Compound	Space group	System	Theory	Remark	Number of unpaired electrons in the 0 charge state	Number of unpaired electrons in the -1 charge state
Ga4SiO8	C2/m	Mg on Ga's site, site 4i at 0.24 0 0.64	r2SCAN with HSE06 band edges	further charges may be stable	1	0.00